- Al4LaO12Y3 in Im-3m: DFT (PBE) (remark: doubtful: the cell and its end members may not have kept one structure) energy of mixing ΔE_mix (reference states: LaAlO3 and YAlO3, both in space group Pm-3m) 3.128 meV atom⁻¹
- Al2LaO6Y in P4/mmm: DFT (PBE) energy of mixing ΔE_mix (reference states: LaAlO3 and YAlO3, both in space group Pm-3m) 4.311 meV atom⁻¹